DFT results

compound & space group & functional & E$_{form}$ [eV atom⁻¹] \\
\hline
MgGeN$_{2}$ & I-42d, #122 & r2SCAN+rVV10 & -0.76 \\
Y$_{2}$Cu$_{2}$O$_{2}$(OH)SeS & R-3m, #166 & r2SCAN+D4 & -2.10 \\
RhPt$_{3}$Sb$_{4}$ & P-3m1, #164 & DFT-r2SCAN & -0.45 \\
hollandite-type KMn$_{4}$O$_{8}$ & - & DFT-PBEsol & -1.83 \\
Ge2Si & Imma & DFT-r2SCAN & 0.01 \\
Ba$_{2}$PdHO$_{2}$ & Immm, #71 & r2SCAN+rVV10 & -1.87 \\
Mg8V15AsO31N & P1 & r2SCAN+U & -2.56 \\
LiGdGe28Te6Se24 & Pm & DFT-r2SCAN & -0.24 \\
InAl$_{3}$Sb$_{4}$ & P-43m, #215 & HSE06+D3 & -0.16 \\
NaLiMgTe$_{2}$ & P3m1, #156 & optB86b-vdW & -0.98 \\
AlHf$_{3}$N$_{2}$ & P6$_{3}$/mmc, #194 & DFT-r2SCAN & -1.41 \\
Pb$_{3}$MgSe$_{4}$ & Cmmm, #65 & r2SCAN+rVV10 & -0.82 \\
La$_{2}$Pd$_{3}$O$_{9}$ & I23, #197 & DFT-r2SCAN & -1.70 \\
BaSrSF$_{2}$ & P3m1, #156 & DFT-r2SCAN & -3.48 \\
Sc$_{8}$C$_{5}$ & C2/m, #12 & DFT-r2SCAN & -0.55 \\
Mg$_{8}$PtCd$_{7}$Si$_{16}$P$_{32}$ & P-4, #81 & r2SCANh & -0.42 \\